Crystal & Space group & Method & Remark & Energy of mixing from Ca2Zn3Al and Ca2Cu3Al in the P63/mmc structure [meV/atom] \\
\hline
orthorhombic Ca$_{4}$ZnCu$_{5}$Al$_{2}$ & No. 38 & OFR2 & doubtful: it includes the strain energy of another functional's geometry & -3.713 \\
monoclinic Ca$_{4}$Zn$_{3}$Cu$_{3}$Al$_{2}$ & No. 6 & hybrid DFT (HSE06) & doubtful & -1.202 \\